{"compound": "TaSi₂", "space_group": "P6₂22", "system": "C40 phase, under uniaxial tensile stress along [101̄0]", "method": "GGA-PBEsol", "remark": "the same calculation in r2SCAN missed its lab check", "tensile σ_ideal (first true-stress peak) [GPa]": 26.0}
{"compound": "transition state of the gas-phase abstraction Ir(Me-amd)(CO)2 + H → Ir(CH3NC(CH3)NCH2)(CO)2 + H2", "system": "doublet path; Me-amd: N,N'-dimethylacetamidinate", "method": "ωB97X-D3(BJ)", "r_C–H (breaking bond) [Å]": 1.26, "Mayer bond order of the breaking C–H bond": 0.62, "d(H–H) of the forming bond [Å]": 1.06, "Mayer bond-order index for the developing H-H bond": 0.36}
{"compound": "amorphous gallium-zinc oxide (1:5 Ga:Zn)", "system": "O atom (of a hydroxyl; neighbours Ga at 1.90 Å (which has 4 O), Zn at 2.19 Å (4 O), Zn at 2.41 Å (4 O); H at 0.991 Å; 0.99 Å from the defect) at interstitial H (charge +1; as a hydroxyl; nearest metals Zn at 2.4 Å, Ga at 2.5 Å, Zn at 2.6 Å, Zn at 2.6 Å and Zn at 2.8 Å), 1 eV smearing, energy calibration from the experimental ZnO peak position", "method": "r2SCAN with a full core hole", "remark": "not checked against measurements; a learned potential made the glass; includes a lasting rearrangement of the glass", "O K-edge absorption cross section at the 1st of 3 peaks [Mb]": 1.02, "peak absorption cross section at the oxygen K edge (2nd peak out of 3) [Mb]": 1.15, "oxygen K-edge X-ray absorption cross section at peak 3 of 3 [Mb]": 0.40}
{"compound": "OH-terminated m-HfO₂(1̄11) (terminal OH: 2.3 nm⁻², bridging OH: 2.3 nm⁻²)", "system": "C atom (in C12H30N4W; bonded to 3 H and N; C-N 1.47 Å; one of 3 alike) of reacted W(NtBu)2(NMe2)2 (turned into C12H31N4OW (with OH from the slab, on Hf and O)), 0.57 nm⁻² coverage", "method": "r2SCAN ΔSCF on r2SCAN+rVV10 geometries", "remark": "its lab check passed, but had no case like this; other products may be lower", "BE(C 1s) relative to E_vac of the surface prior to adsorption (single-line experimental calibration) [eV]": 290.16}
{"compound": "amorphous gallium-zinc oxide (5:1 Ga:Zn)", "system": "O atom (bonded to 3 Ga at 1.85 to 2.05 Å), pristine structure from quench run 7", "method": "LAK on r2SCAN geometries", "remark": "such values missed their lab check; a learned potential made the glass", "¹⁷O quadrupole coupling constant (C_Q) [MHz]": 5.59}
{"compound": "hydrogen-terminated Ge(111) surface", "system": "reaction Ge2H6(g) + H* → GeH3* + GeH4(g) (exchange with a surface group; the molecule's Ge atom gives one of its own H atoms to the leaving group, and takes the surface's) at a surface Ge atom, cell cross-section 1.25 nm² parallel to the surface", "method": "transition-state theory on ωB97M-V//r2SCAN+rVV10", "remark": "not checked against measurements", "log10 of the reaction rate per free site in s⁻¹ from the gas at 1 Torr and 300 °C": -9.2, "log10 of the reaction rate per free site in s⁻¹ from the gas at 1 Torr and 400 °C": -7.3, "log10 of the reaction rate per free site in s⁻¹ from the gas at 1 Torr and 500 °C": -5.9, "log10 of the rate constant in s⁻¹ from the adsorbed state at 300 °C": -0.9, "log10 of the rate constant in s⁻¹ from the adsorbed state at 400 °C": 1.2, "log10 of the rate constant in s⁻¹ from the adsorbed state at 500 °C": 2.8}
{"compound": "amorphous Ga₂O₃", "system": "O atom (neighbours Ga at 1.80 Å (which has 4 O), Ga at 1.84 Å (4 O), Ga at 2.10 Å (5 O); 2.5 Å from the defect) at an O vacancy (charge 0; the missing O was bonded to 4 Ga; nearest metals Ga at 1.2 Å, Ga at 1.7 Å, Ga at 2.2 Å, Ga at 2.5 Å and Ga at 3.5 Å)", "method": "LAK ΔSCF on r2SCAN geometries", "remark": "not checked against measurements; a learned potential made the glass", "O 1s chemical shift in binding energy, referenced to the average of all O sites in the defect-free film [eV]": -0.11}
{"compound": "non-crystalline In–Ga–Zn oxide with [In]:[Ga]:[Zn] = 4:1:1", "system": "O atom (bonded to 3 In and 1 Zn at 2.08 to 2.30 Å), pristine structure from quench run 5", "method": "r2SCAN with semicore states", "remark": "such values missed their lab check; a learned potential made the glass", "¹⁷O quadrupole coupling constant (C_Q) [MHz]": 1.55}
{"compound": "wurtzite ZnO", "system": "interstitial O (Oᵢ), net spin moment: 1 μB for charge +1, 0 μB for charge 0", "method": "DD-r2SCAN", "remark": "such values missed their lab check", "structural relaxation energy of the q = +1 state from the atomic positions of the q = 0 state [eV]": 1.05, "Huang–Rhys factor S for relaxation in charge state +1 from the geometry of charge state 0": 31, "effective vibrational energy ħΩ of the charge +1 state along the +1/0 configuration coordinate [meV]": 30, "structural relaxation energy of the q = 0 state from the atomic positions of the q = +1 state [eV]": 1.38, "Huang–Rhys factor S for relaxation in charge state 0 from the geometry of charge state +1": 37, "effective vibrational energy ħΩ of the charge 0 state along the +1/0 configuration coordinate [meV]": 35}
{"compound": "non-crystalline In–Ga–Zn oxide with [In]:[Ga]:[Zn] = 2:3:1", "system": "Ga atom (bonded to 4 O at 1.81 to 1.89 Å) (the 3rd highest in coupling of 3 such), pristine structure from quench run 4", "method": "LAK on r2SCAN geometries", "remark": "such values missed their lab check; a learned potential made the glass", "C_Q (e²qQ/h) of ⁷¹Ga [MHz]": -21.1}
{"compound": "Rh₂Si", "space_group": "Pnma", "system": "cleavage along the (001) plane, structure type: Co₂Si, cell edges: b < a < c, plane spacing at cut: 0.80 Å, termination: Rh (both sides)", "method": "r²SCAN", "remark": "r2SCAN probably overstates the clean faces' magnetism", "cleavage stress σ at an opening of 0.15 Å (unrelaxed) [GPa]": 17.5, "cleavage stress σ at an opening of 0.3 Å (unrelaxed) [GPa]": 25.7, "cleavage stress σ at an opening of 0.45 Å (unrelaxed) [GPa]": 28.7, "cleavage stress σ at an opening of 0.52 Å (unrelaxed) [GPa]": 29.0, "cleavage stress σ at an opening of 0.6 Å (unrelaxed) [GPa]": 28.7, "cleavage stress σ at an opening of 0.8 Å (unrelaxed) [GPa]": 26.9}
{"compound": "amorphous indium-gallium oxide (3:1 In:Ga)", "system": "O atom (bonded to 2 In and 1 Ga at 1.82 to 2.14 Å), pristine structure from quench run 8", "method": "LAK on r2SCAN geometries", "remark": "such values missed their lab check; a learned potential made the glass", "¹⁷O quadrupole coupling constant (C_Q) [MHz]": 5.25}